crystal; space group; functional; remark; result
NiPdSi4Ti2; Pm, #6; PET-OMat-S (machine-learned potential); -; "shear modulus (VRH average) 54.99 GPa; VRH Young's modulus 143.8 GPa; isotropic Poisson ratio (VRH) 0.308; longitudinal wave velocity of the polycrystalline aggregate 6.126 km/s; v_t (polycrystal) 3.228 km/s; Debye temperature Θ_D from the average sound velocity 438.9 K"
Ni3Pt2Ru3; P4mm, #99; PET-OMat-S (machine-learned potential); -; "shear modulus (VRH average) 122.4 GPa; VRH Young's modulus 313.6 GPa; elastic modulus C11 375.0 GPa; elastic modulus C12 173.0 GPa; elastic modulus C13 183.3 GPa; elastic modulus C33 323.6 GPa"
Al4P3As; Amm2; MACE-MPA-0+D3(BJ) (machine-learned potential); -; "shear modulus (VRH average) 41.35 GPa; VRH Young's modulus 109.0 GPa; isotropic Poisson ratio (VRH) 0.318; H_V (empirical estimate) 6.244 GPa; longitudinal wave velocity of the polycrystalline aggregate 7.494 km/s; v_t (polycrystal) 3.868 km/s"
AsCaClMg; Pmm2, #25; DFT (PBEsol); doubtful; "shear modulus (VRH average) 28.19 GPa; VRH Young's modulus 69.00 GPa; isotropic Poisson ratio (VRH) 0.224; longitudinal wave velocity of the polycrystalline aggregate 5.075 km/s; v_t (polycrystal) 3.027 km/s; Debye temperature Θ_D from the average sound velocity 347.9 K"